Simulation summary

Formula & Case & Method & Remark & Result \\
\hline
thermal ALD of TiSi2 on Si/Ti-terminated C54-TiSi2(131) (axes a < b < c) from TiF4, then SiH4 & doses: 10 Pa for 2 s then 100 Pa for 10 s, with 5 s purges & a mean-field microkinetic model on optB88-vdW//rev-vdW-DF2 (worse than guessing on published processes) & this model missed its lab check; some by-products' volatility is assumed; saturation is unsure, as dense layers rebuild the surface; no growth of TiSi2; that may be false, as this functional puts deposition too far uphill & net Si growth per cycle (100 °C) 0.00 atoms/nm²; net Ti growth per cycle (100 °C) 0.00 atoms/nm²; net Si growth per cycle (200 °C) 0.00 atoms/nm²; net Ti growth per cycle (200 °C) 0.00 atoms/nm²; net Si growth per cycle (300 °C) 0.00 atoms/nm²; net Ti growth per cycle (300 °C) 0.00 atoms/nm² \\
thermal ALD of Ti5Si3 on Si/Ti-terminated Ti5Si3(0001) from Ti(CH3)2Cp2, then SiH3CH3 & doses: 10 Pa for 2 s then 100 Pa for 10 s, with 5 s purges & a mean-field microkinetic model on rev-vdW-DF2 (worse than guessing on published processes) & this model missed its lab check; the model has no sink for the precursor's carbon, so any that stays limits growth; saturation is unsure, as dense layers rebuild the surface; no growth of Ti5Si3, with solid SiC favoured; that may be false, as this functional puts deposition too far uphill & net Si growth per cycle (300 °C) 0.00 atoms/nm²; net Ti growth per cycle (300 °C) 0.00 atoms/nm²; net Si growth per cycle (400 °C) 0.00 atoms/nm²; net Ti growth per cycle (400 °C) 0.00 atoms/nm² \\
thermal ALD of TiSi on Si-terminated TiSi(210) (axes b < c < a) from Ti(N(CH3)2)4, then SiH3CH3 & doses: 10 Pa for 2 s then 100 Pa for 10 s, with 5 s purges & a mean-field microkinetic model on rev-vdW-DF2 (worse than guessing on published processes) & this model missed its lab check; growth from the precursor alone may be false; the model has no sink for the precursor's carbon, so any that stays limits growth; saturation is unsure, as dense layers rebuild the surface; no growth of TiSi, with solid C favoured; that may be false, as this functional puts deposition too far uphill; the precursor alone deposits more if its residues can form a compound & net Si growth per cycle (300 °C) 0.00 atoms/nm²; net Ti growth per cycle (300 °C) 0.00 atoms/nm² \\
TaSi2 deposition on Si-terminated TaSi2(10-12) by thermal ALD with alternating exposures to Ta((CH3)3CN)(N(CH3)2)3 (first) and SiH2Cl2 & doses: 10 Pa for 2 s then 100 Pa for 10 s, with 5 s purges & a mean-field microkinetic model on optB88-vdW//rev-vdW-DF2 (worse than guessing on published processes) & this model missed its lab check; growth from the precursor alone may be false; the model has no sink for the precursor's carbon, so any that stays limits growth; some by-products' volatility is assumed; saturation is unsure, as dense layers rebuild the surface; no growth of TaSi2, with solid Si3N4 favoured; that may be false, as this functional puts deposition too far uphill & net Si growth per cycle (200 °C) 0.014 atoms/nm²; net Ta growth per cycle (200 °C) 0.0068 atoms/nm² \\
ZrSi2 by thermal ALD from ZrI4 (first pulse) and SiH2Cl2 (second pulse) on the Si-terminated ZrSi2(021) surface (axes c < a < b) & doses: 10 Pa for 2 s then 100 Pa for 10 s, with 5 s purges & a mean-field microkinetic model on rev-vdW-DF2 (worse than guessing on published processes) & this model missed its lab check; some by-products' volatility is assumed; no growth of ZrSi2, with solid ZrCl3 favoured; that may be false, as this functional puts deposition too far uphill & net Si growth per cycle (100 °C) 0.00 atoms/nm²; net Zr growth per cycle (100 °C) 0.00 atoms/nm²; net Si growth per cycle (200 °C) 0.00 atoms/nm²; net Zr growth per cycle (200 °C) 0.00 atoms/nm² \\